First-principles data

neutral Co atom interacting with a neutral Cs atom in vacuum, ΔE = E_pair − ΣE_atom, lowest electronic state identified; scalar-relativistic r2SCAN (remark: not checked against measurements); interatomic potential at 0.3 Å: 9048.4 eV; interatomic potential at 0.35 Å: 6083.6 eV; interatomic potential at 0.4 Å: 4267.7 eV; interatomic potential at 0.45 Å: 3034.6 eV; interatomic potential at 0.5 Å: 2162.9 eV; interatomic potential at 0.6 Å: 1170.6 eV
neutral Al atom interacting with a neutral Xe atom in vacuum, ΔE = E_pair − ΣE_atom, lowest electronic state identified; scalar-relativistic LDA (remark: not checked against measurements); interatomic potential at 0.6 Å: 781.7 eV; interatomic potential at 0.7 Å: 480.4 eV; interatomic potential at 0.8 Å: 299.3 eV; interatomic potential at 0.9 Å: 193.9 eV; interatomic potential at 1 Å: 131.3 eV; interatomic potential at 1.1 Å: 92.10 eV
neutral Be atom interacting with a neutral As atom in vacuum, ΔE = E_pair − ΣE_atom, lowest electronic state identified; scalar-relativistic LDA (remark: not checked against measurements); interatomic potential at 0.1 Å: 9240.7 eV; interatomic potential at 0.125 Å: 6413.0 eV; interatomic potential at 0.15 Å: 4641.4 eV; interatomic potential at 0.2 Å: 2637.8 eV; interatomic potential at 0.25 Å: 1635.4 eV; interatomic potential at 0.3 Å: 1090.7 eV
neutral I atom interacting with a neutral Xe atom in vacuum, ΔE = E_pair − ΣE_atom, lowest electronic state identified; scalar-relativistic LDA (remark: not checked against measurements); interatomic potential at 0.8 Å: 804.5 eV; interatomic potential at 0.9 Å: 519.5 eV; interatomic potential at 1 Å: 340.6 eV; interatomic potential at 1.1 Å: 230.2 eV; interatomic potential at 1.2 Å: 159.6 eV; interatomic potential at 1.3 Å: 112.7 eV
neutral Fe atom interacting with a neutral Cd atom in vacuum, ΔE = E_pair − ΣE_atom, lowest electronic state identified; scalar-relativistic r2SCAN (remark: not checked against measurements); interatomic potential at 0.7 Å: 586.0 eV; interatomic potential at 0.8 Å: 348.9 eV; interatomic potential at 0.9 Å: 219.3 eV; interatomic potential at 1 Å: 142.2 eV; interatomic potential at 1.1 Å: 93.03 eV; interatomic potential at 1.2 Å: 61.49 eV
an isolated pair of neutral Si and Mo atoms, lowest electronic state found, relative to the separate atoms; scalar-relativistic LDA (remark: not checked against measurements); interatomic potential at 0.2 Å: 10725.8 eV; interatomic potential at 0.25 Å: 6568.5 eV; interatomic potential at 0.3 Å: 4287.0 eV; interatomic potential at 0.35 Å: 2962.2 eV; interatomic potential at 0.4 Å: 2133.1 eV; interatomic potential at 0.45 Å: 1543.4 eV
neutral N atom interacting with a neutral Sc atom in vacuum, ΔE = E_pair − ΣE_atom, lowest electronic state identified; scalar-relativistic LDA (remark: not checked against measurements); interatomic potential at 0.1 Å: 10763.3 eV; interatomic potential at 0.125 Å: 7549.0 eV; interatomic potential at 0.15 Å: 5558.8 eV; interatomic potential at 0.2 Å: 3264.7 eV; interatomic potential at 0.25 Å: 2044.2 eV; interatomic potential at 0.3 Å: 1349.6 eV
an isolated pair of neutral Zn and Ga atoms, lowest electronic state found, relative to the separate atoms; scalar-relativistic PBE0 (remark: not checked against measurements); interatomic potential at 0.25 Å: 9557.4 eV; interatomic potential at 0.3 Å: 6266.2 eV; interatomic potential at 0.35 Å: 4199.3 eV; interatomic potential at 0.4 Å: 2836.5 eV; interatomic potential at 0.45 Å: 1986.6 eV; interatomic potential at 0.5 Å: 1442.1 eV
an isolated pair of neutral B and Re atoms, lowest electronic state found, relative to the separate atoms; scalar-relativistic r2SCAN (remark: not checked against measurements); interatomic potential at 0.5 Å: 582.2 eV; interatomic potential at 0.6 Å: 325.7 eV
neutral Cu atom interacting with a neutral Se atom in vacuum, ΔE = E_pair − ΣE_atom, lowest electronic state identified; scalar-relativistic ωB97M-V (remark: not checked against measurements); interatomic potential at 2 Å: -2.436 eV
neutral O atom interacting with a neutral Ti atom in vacuum, ΔE = E_pair − ΣE_atom, lowest electronic state identified; scalar-relativistic CCSD(T) (remark: not checked against measurements); interatomic potential at 0.9 Å: 35.61 eV; interatomic potential at 1 Å: 18.48 eV; interatomic potential at 1.1 Å: 8.113 eV; interatomic potential at 1.2 Å: 1.518 eV; interatomic potential at 1.3 Å: -2.627 eV; interatomic potential at 1.4 Å: -5.046 eV
neutral Ru atom interacting with a neutral Rh atom in vacuum, ΔE = E_pair − ΣE_atom, lowest electronic state identified; scalar-relativistic Hartree-Fock (remark: not checked against measurements); interatomic potential at 0.3 Å: 11579.9 eV; interatomic potential at 0.35 Å: 7972.5 eV; interatomic potential at 0.4 Å: 5483.9 eV; interatomic potential at 0.45 Å: 3885.2 eV; interatomic potential at 0.5 Å: 2847.3 eV; interatomic potential at 0.6 Å: 1626.3 eV